[DFT-HSE06] orthorhombic Hg₃STe₂(100) slab in Imm2, 6.7 Å thin film (remark: doubtful: it includes the strain energy of another functional's geometry): γ_surf = 0.1 J m⁻²
[DFT-PBEsol] rhombohedral AgMgPdSr(112̄0) slab in R3m, 11.5 Å thin film: γ_surf = 0.9 J m⁻²
[DFT-r2SCAN] Mn3P in Cmcm, (001) surface, 8.6 Å film (remark: not the ground state): γ_surf = 1.2 J m⁻²
[vdW-DF-cx] monoclinic Al₇Ga₅(100) slab in C2/m, 19.7 Å thin film (remark: doubtful: it includes the strain energy of another functional's geometry): γ_surf = 0.9 J m⁻²
[DFT-HSE06] trigonal C₃SiTiW(112̄0) slab in P3m1, 9.5 Å thin film (remark: doubtful: it includes the strain energy of another functional's geometry): γ_surf = 2.0 J m⁻²
[DFT-PBEsol] Ta2Ru3 in I4/mmm, (110) surface, 8.9 Å film: γ_surf = 2.6 J m⁻²
[DFT-PBEsol] PtAs in P63/mmc, (10-10) surface, 6.7 Å film: γ_surf = 0.7 J m⁻²
[DFT-HSE06] tetragonal Sn₂YZn(100) slab in P4/nmm, 8.6 Å thin film (remark: doubtful: it includes the strain energy of another functional's geometry): γ_surf = 0.9 J m⁻²
[r2SCAN+SOC] monoclinic Ga₂Ge₄La₃(010) slab in C2/m, 8.5 Å thin film (remark: doubtful: it includes the strain energy of another functional's geometry): γ_surf = 0.8 J m⁻²
[DFT-HSE06] monoclinic CuIr(100) slab in C2/m, 4.3 Å thin film (remark: doubtful: it includes the strain energy of another functional's geometry): γ_surf = 1.8 J m⁻²
[DFT-r2SCAN] tetragonal IrRhW₂(100) slab in I4/mmm, 7.7 Å thin film: γ_surf = 3.5 J m⁻²
[DFT-HSE06] Zr2MoB6 in P6/mmm, (10-10) surface, 9.3 Å film (remark: doubtful: it includes the strain energy of another functional's geometry): γ_surf = 2.9 J m⁻²
[DFT-HSE06] Ag3Zn3Al2 in C2/m, (010) surface, 9.1 Å film (remark: doubtful: it includes the strain energy of another functional's geometry): γ_surf = 0.7 J m⁻²
[DFT-r2SCAN] tetragonal Ni₂RhSc₃(101) slab in P4/mmm, 9.0 Å thin film: γ_surf = 2.0 J m⁻²
[SOGGA] tetragonal CaCu₄P₂(001) slab in P4₂/mnm, 7.5 Å thin film (remark: doubtful: it includes the strain energy of another functional's geometry): γ_surf = 1.3 J m⁻²
[PET-MAD-S 1.6 (machine-learned potential)] tetragonal Cu₂MoPt₃(110) slab in P4/mmm, 11.7 Å thin film: γ_surf = 2.3 J m⁻²